Calculated properties

MACE-MPA-0 (machine-learned potential) run on Cd2YAsO6 [R3] finished: formation energy per atom = -1.9 eV atom⁻¹
r2SCAN+D4+SOC run on La3LuS4TeSe [P1] finished: formation energy per atom = -2.3 eV atom⁻¹
r2SCAN run on NbRu2In [Fm-3m] finished: formation energy per atom = -0.4 eV atom⁻¹
r2SCAN run on YBiV2O8 [I-4m2] finished: formation energy per atom = -2.7 eV atom⁻¹
optB88-vdW run on Hf2ZnGa [P4/mmm] finished: formation energy per atom = -0.3 eV atom⁻¹
r2SCAN run on AlInGa4P4Sb2 [P1] finished: formation energy per atom = -0.4 eV atom⁻¹
HSE06 run on Sr4BiTe2Br [I4/mmm] finished: formation energy per atom = -1.8 eV atom⁻¹
r2SCAN run on ordered Ba1.5Ca0.5BeN2 [Amm2] finished: formation energy per atom = -0.9 eV atom⁻¹
r2SCAN+SOC run on ZrAuIn [P6_3mc] finished: formation energy per atom = -0.6 eV atom⁻¹
HSE06 run on ordered GdMnSi2.5Ge0.5 [Amm2] (remark: doubtful) finished: formation energy per atom = -0.2 eV atom⁻¹
r2SCAN run on Ca2HgSSe2 [Cmc2_1] finished: formation energy per atom = -1.5 eV atom⁻¹
PBEsol run on In3AsSb2 [Pmm2] finished: formation energy per atom = -0.1 eV atom⁻¹
LAK run on InBPAs [Pmm2] finished: formation energy per atom = 0.0 eV atom⁻¹
AM05 run on KAlSe2 [R-3m] (remark: doubtful: it includes the strain energy of another functional's geometry) finished: formation energy per atom = -1.0 eV atom⁻¹
r2SCAN run on CdMnTe2 [Pmm2] (remark: not the ground state) finished: formation energy per atom = -0.6 eV atom⁻¹
mBEEF run on CoNi3Mn4 [Im-3m] (remark: doubtful: it includes the strain energy of another functional's geometry) finished: formation energy per atom = -0.3 eV atom⁻¹
r2SCAN run on MgCdPt2O6 [R3] finished: formation energy per atom = -1.2 eV atom⁻¹
HSE06 run on Ni4GaAs3 [P-6m2] (remark: doubtful: it includes the strain energy of another functional's geometry) finished: formation energy per atom = -0.3 eV atom⁻¹
PET-MAD-S 1.6 (machine-learned potential) run on SrCuZn [P4/nmm] finished: formation energy per atom = -0.1 eV atom⁻¹
PBEsol run on molybdenum diphosphide [Fd-3m] finished: formation energy per atom = 0.6 eV atom⁻¹
WC run on Cs2TaOI4Br [I4mm] finished: formation energy per atom = -1.8 eV atom⁻¹
MACE-MPA-0 (machine-learned potential) run on Al4Ge [I4/m] finished: formation energy per atom = 0.1 eV atom⁻¹
LDA run on SrCa2I6 [P-6] finished: formation energy per atom = -2.0 eV atom⁻¹
TPSS run on Zr5Hg [P4/mmm] finished: formation energy per atom = -0.1 eV atom⁻¹
HSE06 run on NaAlSnO4 [I-4] finished: formation energy per atom = -2.2 eV atom⁻¹
SevenNet-l3i5 (machine-learned potential) run on CsIrO2 [P-3m1] finished: formation energy per atom = -0.6 eV atom⁻¹
SG4 run on ordered Sn0.25Ge0.375Si0.375 [Cm] finished: formation energy per atom = 0.1 eV atom⁻¹
PBEsol run on LaIn4AgS8 [R3m] finished: formation energy per atom = -0.8 eV atom⁻¹
AM05 run on In2Al5N4As3 [Cm] (remark: doubtful: it includes the strain energy of another functional's geometry) finished: formation energy per atom = -0.5 eV atom⁻¹
RPA@r2SCAN run on ordered Zr0.5Ti0.5N [R-3m] finished: formation energy per atom = -1.8 eV atom⁻¹
r2SCAN run on beta-barium hexafluorozirconate finished: formation energy per atom = -4.2 eV atom⁻¹
PBEsol run on MgCu2VTe4 [I-42m] finished: formation energy per atom = -0.2 eV atom⁻¹